## the gas-phase oxidative addition Ru(PhEt) + H2 → RuH2(PhEt), PhEt: ethylbenzene
PW6B95-D3(BJ)//ωB97X-D3(BJ) (ωB97X-V for some structures) results
remark: the same calculation in ωB97M-V missed its lab check on activation energies; DFT didn't confirm the whole path
transition-state enthalpy at 298 K (relative to the separated reactants, triplet path, step 2 of 2): -51.7 kJ/mol

## bimolecular gas-phase exchange InCl3 + Al(C2H5)3 → In(C2H5)Cl2 + Al(C2H5)2Cl
PBE0-D3(BJ)//ωB97X-D3(BJ) results
remark: not checked against measurements; the saddle lies below the separated products; part of the path wasn't followed, so the barrier may be higher
transition-state enthalpy at 298 K (relative to the separated reactants, singlet path): -120.6 kJ/mol

## the gas-phase protolysis Ni(acac)2 + N2H4 → Ni(NH2NH)(acac) + Hacac, Hacac: acetylacetone (enol), acac: acetylacetonate
ωB97M-V//ωB97X-D3(BJ) results
remark: this method missed its lab check on activation energies; a ground state's spin is unsure; spin-contaminated
transition-state enthalpy at 298 K (relative to the separated reactants, singlet path, step 1 of 2): 61.3 kJ/mol

## bimolecular gas-phase exchange SiF4 + Al(CH3)2Cl → SiClF3 + Al(CH3)2F
CCSD(T)//ωB97X-D3(BJ) results
remark: not checked against measurements
transition-state enthalpy at 298 K (relative to the separated reactants, singlet path, step 1 of 2): 29.9 kJ/mol

## gas-phase ligand exchange Ru(CH3)Cp(CO)2 + AlH3 → RuH(CH3)(CO)2 + AlH2Cp
PW6B95-D3(BJ)//ωB97X-D3(BJ) results
remark: not checked against measurements
transition-state enthalpy at 298 K (relative to the separated reactants, singlet path, step 2 of 2): -14.2 kJ/mol

## the gas-phase reaction SiCl(CH3)3 + Si(NH2)4 → Si(CH3)3(NH2) + SiCl(NH2)3, second reactant: a molecular model of an amino group; surface modeled: silicon nitride
r2SCAN-D4//ωB97X-D3(BJ) results
remark: not checked against measurements
transition-state enthalpy at 298 K (relative to the separated reactants, singlet path, step 2 of 2): 68.9 kJ/mol

## gas-phase reaction SiCl(CH3)3 + Si(NH2)4 → Si(CH3)3(NHSi(NH2)3) + HCl, second reactant: a molecular model of an amino group; surface modeled: silicon nitride
ωB97M-V//ωB97X-D3(BJ) results
remark: not checked against measurements
transition-state enthalpy at 298 K (relative to the separated reactants, singlet path, step 1 of 2): 71.3 kJ/mol

## gas-phase oxidative addition Ru(dmbd)(CO)2 + H2 → RuH2(dmbd)(CO)2, dmbd: 2,3-dimethylbutadiene
PBE0-D3(BJ)//ωB97X-D3(BJ) results
remark: the same calculation in ωB97M-V missed its lab check on activation energies; a lower saddle may exist
transition-state enthalpy at 298 K (relative to the separated reactants, singlet path, step 2 of 2): -50.3 kJ/mol

## bimolecular gas-phase exchange BCl3 + AlI3 → BCl2I + AlClI2
PBE0-D3(BJ)//ωB97X-D3(BJ) results
remark: not checked against measurements
transition-state enthalpy at 298 K (relative to the separated reactants, singlet path, step 2 of 2): -11.4 kJ/mol

## gas-phase reaction SiCl(CH3)3 + Si(OCH3)(OSiH3)3 → Si(CH3)3(OSi(OSiH3)3) + CH3Cl, second reactant: a molecular model of a methoxy group; surface modeled: silica
ωB97M-V//ωB97X-D3(BJ) results
remark: not checked against measurements; one step's saddle wasn't found in DFT
transition-state enthalpy at 298 K (relative to the separated reactants, singlet path, step 2 of 2): 224.4 kJ/mol

## gas-phase ligand exchange Ir(acac)(CO)2 + Zn(C2H5)2 → Ir(C2H5)(CO)2 + Zn(C2H5)(acac), acac: acetylacetonate
ωB97M-V//ωB97X-D3(BJ) results
remark: not checked against measurements; DFT didn't confirm the whole path; part of the path wasn't followed, so the barrier may be higher
transition-state enthalpy at 298 K (relative to the separated reactants, singlet path): 19.7 kJ/mol

## gas-phase protolysis Pt(MeCp)(CH3)3 + HCOOH → Pt(HCOO)(MeCp)(CH3)2 + CH4
PW6B95-D3(BJ)//ωB97X-D3(BJ) results
remark: the same calculation in ωB97M-V missed its lab check on activation energies
transition-state enthalpy at 298 K (relative to the separated reactants, singlet path, step 1 of 2): 138.0 kJ/mol

## the gas-phase ligand exchange Pt(MeCp)(CH3)3 + Al(CH3)3 → Pt(CH3)4 + Al(MeCp)(CH3)2
PBE0-D3(BJ)//ωB97X-D3(BJ) results
remark: not checked against measurements; DFT didn't confirm the whole path
transition-state enthalpy at 298 K (relative to the separated reactants, singlet path, step 1 of 2): 47.9 kJ/mol

## bimolecular gas-phase exchange Ti(CH3)Cl3 + AlH3 → TiHCl3 + AlH2(CH3)
PBE0-D3(BJ)//ωB97X-D3(BJ) results
remark: not checked against measurements; a lower saddle may exist
transition-state enthalpy at 298 K (relative to the separated reactants, singlet path, step 1 of 2): -7.7 kJ/mol

## gas-phase oxygen transfer Ru(dmbd)(CO)2 + N2O → RuO(dmbd)(CO)2 + N2, dmbd: 2,3-dimethylbutadiene
r2SCAN-D4//ωB97X-D3(BJ) results
remark: the same calculation in ωB97M-V missed its lab check on activation energies; spin-contaminated; part of the path wasn't followed, so the barrier may be higher
transition-state enthalpy at 298 K (relative to the separated reactants, singlet path): 66.7 kJ/mol

## formation of MoH2Br4 from MoBr4 and H2 by gas-phase oxidative addition
r2SCAN-D4//ωB97X-D3(BJ) results
remark: the same calculation in ωB97M-V missed its lab check on activation energies; part of the path wasn't followed, so the barrier may be higher
transition-state enthalpy at 298 K (relative to the separated reactants, singlet path): 154.6 kJ/mol

## the gas-phase ligand exchange WOCl4 + AlH3 → WH(O)Cl3 + AlH2Cl
PW6B95-D3(BJ)//ωB97X-D3(BJ) (ωB97X-V for some structures) results
remark: not checked against measurements
transition-state enthalpy at 298 K (relative to the separated reactants, singlet path, step 2 of 2): -85.1 kJ/mol

## protolysis reaction PtCl2(CO)2(g) + CH3CH(CH3)OH(g) → Pt(CH3CH(CH3)O)Cl(CO)2(g) + HCl(g)
ωB97M-V//ωB97X-D3(BJ) results
remark: this method missed its lab check on activation energies
transition-state enthalpy at 298 K (relative to the separated reactants, singlet path, step 2 of 2): 65.7 kJ/mol

## bimolecular gas-phase exchange SiCl4 + AlH3 → SiHCl3 + AlH2Cl
r2SCAN-D4//ωB97X-D3(BJ) results
remark: not checked against measurements
transition-state enthalpy at 298 K (relative to the separated reactants, singlet path, step 1 of 2): -1.8 kJ/mol

## the gas-phase reaction HN(CH3)2 + Si(OH)(OSiH3)3 → H2O + Si(OSiH3)3(N(CH3)2), second reactant: a molecular model of a lone silanol; surface modeled: silica
ωB97M-V//ωB97X-D3(BJ) results
remark: not checked against measurements
transition-state enthalpy at 298 K (relative to the separated reactants, singlet path, step 2 of 2): 73.1 kJ/mol

## addition channel of the gas-phase MoO2Cl2 + BH3 reaction leading to MoH(O)(BH2O)Cl2
CCSD(T)//ωB97X-D3(BJ) results
remark: not checked against measurements; its basis overbinds saddles with such heavy atoms, so the barrier is probably too low
transition-state enthalpy at 298 K (relative to the separated reactants, singlet path, step 2 of 2): -41.5 kJ/mol

## vapor-phase reaction of Ni(acac)2 with AlH3 to form NiH(acac) and AlH2(acac), acac: acetylacetonate
PW6B95-D3(BJ)//ωB97X-D3(BJ) results
remark: not checked against measurements; a ground state's spin is unsure
transition-state enthalpy at 298 K (relative to the separated reactants, triplet path, step 2 of 2): -152.6 kJ/mol

## the gas-phase ligand exchange CuCl + Al(C2H5)3 → Cu(C2H5) + Al(C2H5)2Cl
r2SCAN-D4//ωB97X-D3(BJ) results
remark: not checked against measurements
transition-state enthalpy at 298 K (relative to the separated reactants, singlet path, step 2 of 2): -158.5 kJ/mol

## bimolecular gas-phase exchange SiF4 + AlH(CH3)2 → SiHF3 + Al(CH3)2F
PBE0-D3(BJ)//ωB97X-D3(BJ) results
remark: not checked against measurements
transition-state enthalpy at 298 K (relative to the separated reactants, singlet path, step 1 of 2): -17.0 kJ/mol

## abstraction reaction RhCl(PF3)2 + H → Rh(PF3)2 + HCl in the gas phase
r2SCAN-D4//ωB97X-D3(BJ) results
remark: the same calculation in ωB97M-V missed its lab check on activation energies; the saddle lies below the separated products; part of the path wasn't followed, so the barrier may be higher
transition-state enthalpy at 298 K (relative to the separated reactants, doublet path): -133.9 kJ/mol

## bimolecular gas-phase exchange IrF6 + BH3 → IrHF5 + BH2F
r2SCAN-D4//ωB97X-D3(BJ) results
remark: not checked against measurements; DFT didn't confirm the whole path; strong spin-orbit coupling is left out
transition-state enthalpy at 298 K (relative to the separated reactants, quartet path, step 2 of 2): -3.0 kJ/mol

## the gas-phase silylation Rh(CH2CHCH2)(CO)2 + Si2H6 → Rh(SiH3)(CO)2 + SiH3CH2CHCH2
PW6B95-D3(BJ)//ωB97X-D3(BJ) results
remark: not checked against measurements
transition-state enthalpy at 298 K (relative to the separated reactants, singlet path, step 1 of 2): 25.6 kJ/mol

## addition channel of the gas-phase MoOCl4 + BCl3 reaction leading to Mo(BCl2O)Cl5
r2SCAN-D4//ωB97X-D3(BJ) results
remark: not checked against measurements
transition-state enthalpy at 298 K (relative to the separated reactants, singlet path, step 2 of 2): 18.8 kJ/mol

## gas-phase reaction Al(CH3CH(CH3)O)(CH3)2 + SiH(OSiH3)3 → Al(Si(OSiH3)3)(CH3)2 + CH3CH(CH3)OH, second reactant: a molecular model of a hydride; surface modeled: silica
PW6B95-D3(BJ)//ωB97X-D3(BJ) results
remark: not checked against measurements; another of the model's groups binds in the highest saddle, which may lie too low
transition-state enthalpy at 298 K (relative to the separated reactants, singlet path, step 2 of 2): 103.3 kJ/mol

## the gas-phase oxidative addition MoCp(CO)(NO) + H2 → MoH2Cp(CO)(NO)
PBE0-D3(BJ)//ωB97X-D3(BJ) (ωB97X-V for some structures) results
remark: the same calculation in ωB97M-V missed its lab check on activation energies
transition-state enthalpy at 298 K (relative to the separated reactants, quintet path, step 1 of 2): 171.7 kJ/mol

## bimolecular gas-phase exchange MoF6 + AlCl3 → MoClF5 + AlCl2F
ωB97M-V//ωB97X-D3(BJ) (ωB97X-V for some structures) results
remark: not checked against measurements
transition-state enthalpy at 298 K (relative to the separated reactants, singlet path, step 1 of 2): -25.1 kJ/mol

## addition channel of the gas-phase MoO2Cl2 + NH3 reaction leading to Mo(NH2O)(OH)Cl2
PBE0-D3(BJ)//ωB97X-D3(BJ) results
remark: not checked against measurements; spin-contaminated; part of the path wasn't followed, so the barrier may be higher
transition-state enthalpy at 298 K (relative to the separated reactants, singlet path, step 1 of 2): 238.4 kJ/mol